With PBE+D3(BJ), we obtain for neutral interstitial sulfur in trigonal NbPtSSe3 (space group P3m1, No. 156) (supercell size: 24 atoms) a max. displacement of host atoms of 1.044 Å. Calculations on neutral interstitial tin in trigonal SnPtSe4 (space group P-3m1, No. 164) (supercell size: 24 atoms) with PBE+D3(BJ) yield a max. displacement of host atoms of 2.047 Å. Calculations on a neutral Se interstitial in Sc2O2Se (space group I4/mmm) (25-atom cell) with PBEsol yield a max. displacement of host atoms of 1.147 Å. Calculations on neutral interstitial bismuth in cubic NaBiF6 (space group Fm-3m, No. 225) (supercell size: 32 atoms) with r2SCAN yield a max. displacement of host atoms of 0.454 Å.